DFT results

When a Tl substitutional (Tl_{Si}) in c-Si (charge 0, spin 1/2, about C3v symmetry, nucleus: Si with 3 Si at 2.33 Å and 1 Tl at 2.64 Å, with the most spin) is calculated with r2SCAN on HSE06 geometries (remark: probably depends on the cell's size; the isotropic part lacks core polarization), the ²⁹Si isotropic hf coupling (Axx + Ayy + Azz)/3 is -38.9 MHz and the ²⁹Si dipolar hyperfine coupling T (A∥ = a_iso + 2T) is -21.3 MHz.